[LAK on r2SCAN geometries] amorphous In-Ga-Zn oxide (In:Ga:Zn = 3:1:2), O atom (bonded to 4 In; 2.90 Å from the defect) at an O vacancy holding one H (charge +1; as H on metal; the missing O was bonded to 3 In and 1 Zn; nearest metals Zn at 2.0 Å, In at 2.2 Å, In at 2.5 Å, In at 2.5 Å and In at 3.6 Å) (remark: such values missed their lab check; a learned potential made the glass): oxygen-17 quadrupolar coupling C_Q = 2.63 MHz
[HSE06 on r2SCAN geometries] a-In–Ga–Zn–O with cation ratio In:Ga:Zn = 1:1:2, O atom (bonded to 1 Ga and 2 Zn; 3.21 Å from the defect) at an O vacancy (charge 0; the missing O was bonded to 2 In and 2 Zn; nearest metals Zn at 1.7 Å, In at 1.7 Å, In at 2.3 Å, Zn at 3.0 Å and Ga at 3.5 Å) (remark: such values missed their lab check; a learned potential made the glass; the structure isn't a minimum in HSE06): oxygen-17 quadrupolar coupling C_Q = 5.07 MHz
[HSE06 on r2SCAN geometries] amorphous InGaZnO4 of low density (5.24 g/cm³), O atom (neighbours Ga at 1.90 Å (which has 4 O), Ga at 1.93 Å (5 O), In at 2.06 Å (4 O); 2.32 Å from the defect) at an O vacancy (charge +2; the missing O was bonded to 1 In, 1 Ga and 1 Zn; nearest metals Ga at 2.1 Å, In at 2.4 Å, Zn at 2.4 Å, Zn at 2.8 Å and In at 3.2 Å) (remark: such values missed their lab check; a learned potential made the glass): oxygen-17 quadrupolar coupling C_Q = 6.51 MHz, quadrupolar asymmetry parameter ηQ = 0.05
[HSE06 on r2SCAN geometries] a-GaZnO (Ga:Zn = 1:2), O atom (bonded to 2 Ga and 1 Zn at 1.85 to 2.00 Å), quenched, defect-free, sample ID 1 (remark: such values missed their lab check; a learned potential made the glass; the sign means little, as η is near 1): oxygen-17 quadrupolar coupling C_Q = -5.73 MHz
[LAK on r2SCAN geometries] a-GaZnO (Ga:Zn = 5:1), O atom (bonded to 3 Ga at 1.84 to 2.02 Å), quenched, defect-free, sample ID 1 (remark: such values missed their lab check; a learned potential made the glass): oxygen-17 quadrupolar coupling C_Q = -5.03 MHz
[HSE06 on r2SCAN geometries] a-In–Ga–Zn–O with cation ratio In:Ga:Zn = 4:2:3, O atom (bonded to 1 In, 1 Ga and 1 Zn at 1.85 to 2.14 Å), quenched, defect-free, sample ID 4 (remark: such values missed their lab check; a learned potential made the glass): oxygen-17 quadrupolar coupling C_Q = 5.30 MHz
[r²SCAN] a-In–Ga–Zn–O with cation ratio In:Ga:Zn = 5:1:3, O atom (bonded to 1 Ga and 3 Zn; to 1 Ga and 2 Zn without the defect; 3.25 Å from the defect) at interstitial H (charge -1; as a hydroxyl; nearest metals Zn at 2.5 Å, Zn at 2.6 Å, Zn at 2.6 Å, In at 2.9 Å and In at 2.9 Å) (remark: such values missed their lab check; a learned potential made the glass; metals trap two of the electrons, and in HSE06 such forms are almost never as stable as charge +1; includes a lasting rearrangement of the glass): oxygen-17 quadrupolar coupling C_Q = 3.26 MHz, quadrupolar asymmetry parameter ηQ = 0.47
[LAK on r2SCAN geometries] a-In–Ga–Zn–O with cation ratio In:Ga:Zn = 1:4:1, O atom (bonded to 1 In and 3 Ga; to 1 In and 2 Ga without the defect; 2.75 Å from the defect) at interstitial H (charge -1; as a hydroxyl; nearest metals Ga at 2.4 Å, Ga at 2.4 Å, Ga at 2.5 Å, In at 2.7 Å and In at 2.9 Å) (remark: such values missed their lab check; a learned potential made the glass; metals trap two of the electrons, and in HSE06 such forms are almost never as stable as charge +1; includes a lasting rearrangement of the glass): oxygen-17 quadrupolar coupling C_Q = 2.96 MHz
[r²SCAN] a-In–Ga–Zn–O with cation ratio In:Ga:Zn = 3:1:1, O atom (bonded to 2 In and 1 Ga; 3.27 Å from the defect) at an O vacancy (charge 0; the missing O was bonded to 3 In and 1 Ga; nearest metals In at 1.7 Å, Ga at 1.7 Å, In at 2.6 Å, In at 2.8 Å and In at 3.5 Å) (remark: such values missed their lab check; a learned potential made the glass): oxygen-17 quadrupolar coupling C_Q = 5.68 MHz, quadrupolar asymmetry parameter ηQ = 0.68
[LAK on r2SCAN geometries] a-InGaO (In:Ga = 1:1), O atom (bonded to 3 In; 2.89 Å from the defect) at interstitial H (charge -1; as a hydroxyl; nearest metals Ga at 2.5 Å, In at 2.6 Å, Ga at 2.8 Å, In at 3.2 Å and In at 3.3 Å) (remark: such values missed their lab check; a learned potential made the glass; metals trap two of the electrons, and in HSE06 such forms are almost never as stable as charge +1): oxygen-17 quadrupolar coupling C_Q = 4.31 MHz
[HSE06 on r2SCAN geometries] a-In–Ga–Zn–O with cation ratio In:Ga:Zn = 2:1:2, O atom (bonded to 3 In; 3.28 Å from the defect) at an O vacancy (charge +2; the missing O was bonded to 3 In and 1 Zn; nearest metals In at 2.1 Å, Zn at 2.1 Å, In at 2.3 Å, In at 2.7 Å and In at 3.3 Å) (remark: such values missed their lab check; a learned potential made the glass): oxygen-17 quadrupolar coupling C_Q = 6.35 MHz
[r2SCAN with semicore states] a-In–Ga–Zn–O with cation ratio In:Ga:Zn = 2:1:1, O atom (bonded to 2 In, 1 Ga and 1 Zn at 1.88 to 2.42 Å), quenched, defect-free, sample ID 6 (remark: such values missed their lab check; a learned potential made the glass): oxygen-17 quadrupolar coupling C_Q = -1.46 MHz
[r2SCAN with semicore states] amorphous In-Zn oxide (In:Zn = 1:1), O atom (bonded to 2 In and 2 Zn at 2.03 to 2.22 Å), defect-free, quenched sample 4 (remark: such values missed their lab check; a learned potential made the glass): oxygen-17 quadrupolar coupling C_Q = 1.86 MHz
[LAK on r2SCAN geometries] a-In–Ga–Zn–O with cation ratio In:Ga:Zn = 2:1:3, O atom (bonded to 2 In, 1 Ga and 1 Zn; 3.73 Å from the defect) at interstitial H (charge -1; as a hydroxyl; nearest metals Zn at 2.5 Å, Zn at 2.6 Å, In at 2.7 Å, In at 2.9 Å and Zn at 2.9 Å) (remark: such values missed their lab check; a learned potential made the glass; it may ionize in a larger cell; metals trap two of the electrons, and in HSE06 such forms are almost never as stable as charge +1): oxygen-17 quadrupolar coupling C_Q = -2.85 MHz
[HSE06 on r2SCAN geometries] a-In–Ga–Zn–O with cation ratio In:Ga:Zn = 2:3:1, O atom (bonded to 3 Ga; 3.20 Å from the defect) at an O vacancy holding two H (charge +2; as one H on metal and a hydroxyl; the missing O was bonded to 1 In and 2 Ga; nearest metals Ga at 2.0 Å, In at 2.0 Å, Ga at 2.5 Å, Zn at 3.5 Å and Ga at 3.5 Å) (remark: such values missed their lab check; a learned potential made the glass): oxygen-17 quadrupolar coupling C_Q = 5.24 MHz
[HSE06 on r2SCAN geometries] a-InZnO (In:Zn = 1:2), O atom (bonded to 2 In and 1 Zn; 3.47 Å from the defect) at interstitial H (charge -1; as a hydroxyl; nearest metals Zn at 2.4 Å, Zn at 2.5 Å, In at 2.6 Å, In at 2.6 Å and In at 2.8 Å) (remark: such values missed their lab check; a learned potential made the glass; it may ionize in a larger cell; metals trap two of the electrons, and in HSE06 such forms are almost never as stable as charge +1; includes a lasting rearrangement of the glass): oxygen-17 quadrupolar coupling C_Q = 4.75 MHz